First-principles data

rev-vdW-DF2 gives the band of the antisymmetric C-H stretch of CH3 bonded to N (the 2nd highest in wavenumber of 3 such; one mode per cell) at the reacting site after the step SiMe3(NMe2) → SiMe3* + NMe2* on bare β-Si3N4(0001) (1.5 nm² cell) (remark: not checked against measurements; the product may have lower forms) an infrared intensity (per cell, field normal to the surface) of 4.4 km/mol.

transition-state theory on RPBE with r²SCAN+rVV10's prefactor gives one adsorbed Sn atom on an Pt(100) substrate (remark: the same calculation in r2SCAN+rVV10 missed its lab check on barriers; the prefactor is assumed, and may be tenfold off) a rate per path of exchange with a surface atom (25 °C) of 100 s⁻¹, a rate per path of exchange with a surface atom (100 °C) of 13000 s⁻¹, a rate per path of exchange with a surface atom (250 °C) of 3.1e+06 s⁻¹ and a rate per path of exchange with a surface atom (400 °C) of 6.5e+07 s⁻¹.

DFT (r2SCAN) predicts that InN (P63mc) with C on 2.78% of the In sites (8.9×10²⁰ cm⁻³) (periodic array of neutral dopants, at the undoped r2SCAN lattice, site symmetry m, no spin-orbit coupling) (remark: the same calculation in HSE06 missed its lab check) has a rise of the absorption edge (undoped host with as many electrons in jellium) of 1.728 eV, an optical effective mass (undoped host with as many electrons in jellium) of 0.427 m_e and a unscreened plasma energy (undoped host with as many electrons in jellium) of 1.70 eV.

r²SCAN on HSE06 geometries predicts that Se on As's site next to a vacancy of Ga in zinc-blende GaAs (F-43m) (charge -1, spin 1/2, about Cs symmetry, nucleus: As with 4 Ga at 2.45 to 2.49 Å, 4.17 Å from the atom with the most spin, mean of 2 alike) (remark: probably depends on the cell's size; the isotropic part lacks core polarization; in a test radical the isotropic part was over 25% off the all-electron value) has an isotropic ⁷⁵As hyperfine coupling a of 24.4 MHz and an axial ⁷⁵As hyperfine coupling b (A∥ = a + 2b) of 16.3 MHz.

DFT (r2SCAN) gives Y on Hf's site next to interstitial Cu in monoclinic HfO2 (P21/c) (in its lowest form at each charge) (remark: the supercell may bias an open shell's anisotropy; not checked against measurements) a lowest principal value of the elastic dipole (positive if it expands the crystal) (charge +1, Fermi level at the valence band top) of 10.6 eV, a middle principal value of the elastic dipole (positive if it expands the crystal) (charge +1, Fermi level at the valence band top) of 16.3 eV and a highest principal value of the elastic dipole (positive if it expands the crystal) (charge +1, Fermi level at the valence band top) of 23.4 eV.

DFT (r2SCAN) predicts that B diffusing interstitially in Al3Ni2 (P-3m1, No. 164) (at rest B takes a site of Ni and pushes that atom out) (remark: not checked against measurements; the lowest interstitial has a host atom off its site, which may take a high barrier to reach; in the undisturbed crystal it would dissolve less, bind to vacancies more strongly and perhaps move faster; reaching this path from the most stable site may cost more) has a migration barrier for diffusion within the (001) plane (without zero-point energy) of 0.88 eV and a migration barrier for diffusion within the (001) plane (with zero-point energy) of 0.88 eV.

hybrid DFT (HSE06) gives P_{Ga} in zincblende gallium phosphide (F-43m, No. 216) (net spin 0 μB at charge +2 and 1 μB at charge +1) (remark: such energies were too low in their lab check) a vertical emission energy if radiative (electron capture at charge +2) of 0.86 eV, a vertical photoionization energy (electron release from charge +1) of 1.66 eV, a vertical emission energy if radiative (hole capture at charge +1) of 0.59 eV and a vertical photoionization energy (hole release from charge +2) of 1.40 eV.

r²SCAN-D4/SMD//B3LYP-D4 with no outer waters and a literature proton hydration energy predicts that the aqueous equilibrium [Ce(C2H7O7P2)(H2O)6]²⁺ ⇌ [Ce(C2H6O7P2)(H2O)6]⁺ + H⁺ (ligand, in any protonation state: 1-hydroxyethane-1,1-diphosphonate) (remark: the same calculation in ωB97M-V/SMD missed its lab check; the method's mean absolute error on like measurements is 4.0 log units; Ce's f orbital was held fixed, which can move it by several kJ/mol) has a pKa at 25 °C of -1.2.

ωB97X-D3(BJ) gives gas-phase ligand exchange between Ga(C2H5)2F and Zn(C2H5)2 to form Ga(C2H5)3 and Zn(C2H5)F a reaction entropy at 298 K and 1 bar of -10.0 J/(mol K) and a zero-point contribution to the reaction enthalpy of -0.4 kJ/mol.

PBE0-D3(BJ)//ωB97X-D3(BJ) predicts that the homogeneous gas-phase protolytic reaction between SiBr4 and CH3CH2OH producing SiBr3OCH2CH3 and HBr has a reaction enthalpy at 298 K of -29.6 kJ/mol.

DFT (r2SCAN) predicts that La on Hf's site next to Ta on Hf's site in HfZrO4 (Pc) (polar orthorhombic phase, Hf and Zr in alternate (001) planes, charge 0) has a Bader charge of O (one atom 1.0 Å from the defect's centre) of -1.23 e, a Bader charge of O (one atom 2.2 Å from the defect's centre) of -1.30 e, a Bader charge of O (mean over 3 atoms 2.5 Å from the defect's centre) of -1.31 e, a Bader charge of O (one atom 2.6 Å from the defect's centre) of -1.33 e, a Bader charge of O (mean over 2 atoms 3.1 Å from the defect's centre) of -1.33 e and a Bader charge of O (one atom 3.2 Å from the defect's centre) of -1.29 e.

PBEsol ΔSCF on r²SCAN+rVV10 geometries predicts that an N atom (in a molecule with no bond to the surface; bonded to 2 H and N; accepting an H bond from O) of intact adsorbed tBuNHNH2 on OH-terminated α-cristobalite SiO2(101) bearing 4.9 single Si–OH groups per square nanometer (coverage 0.61 per nm²) (remark: its lab check passed, but had no case like this) has a core-level N 1s binding energy (from the vacuum level of the adsorbate-free surface, calibrated to one measured line) of 406.18 eV.